Calculated properties

At the r²SCAN level, the complex formed by an aluminum-for-silicon substitution and a sulfur-for-oxygen substitution in alpha-quartz silicon(IV) oxide (No. 154) (C1 geometry, q = +3) (remark: the structure may be metastable in r2SCAN) shows a d_min(S–O) at the defect of 1.571 Å and a total spin moment m_spin of 0 Bohr magnetons.